RhNiSi2 (P4mm, tetragonal), substitutional Cu impurity at the Ni site, sublattice concentration 1/8; PBEsol+DMFT; largest lasting moment of a d shell in the paramagnet: 0.031 μB; largest instantaneous moment of a d shell: 1.135 μB
ScCoBN (P4/nmm, tetragonal); PET-OMat-S (machine-learned potential); energy of formation: -1.12 eV per atom
In2S3 (I41/amd), Pb substituting for In (site 2 of 3), 1 in 16; r2SCAN; substitution energy: 1.52 eV
Sr2MgAg3Bi4 (C222), Hf substituting for Sr, 1 in 6; HSE06; density of states within about 0.4 eV of the Fermi level: 0.158 states/eV per atom
NbNi2 (Fd-3m, cubic), substitutional Ti impurity at the Nb site, sublattice concentration 1/8; PBEsol (remark: doubtful); net spin moment of the cell: 3.438 μB; largest spin moment on one atom: 0.252 μB
SrCu2O3 (Pmmn); SevenNet-0 (machine-learned potential); energy of formation: -1.36 eV per atom
BaPd2InGe (P4/nmm), (100) surface, 9.0 Å film; PBEsol (remark: doubtful); density of states within about 0.2 eV of the Fermi level: 0.748 states/eV per atom
Zr2CrZn (P4/mmm, tetragonal), (110)-oriented surface, thickness t = 11.5 Å; r2SCAN; work function: 4.17 eV